Crystal; Symmetry; Functional; Remark; Mixing enthalpy with respect to P4/mmm CsAuC2 and P4/mmm KAuC2 [meV per atom]
Cs2KAu3C6; C2/m; revPBE0; doubtful: it includes the strain energy of another functional's geometry; 8.658
CsK2Au3C6; C2/m; WC; doubtful: it includes the strain energy of another functional's geometry; 13.43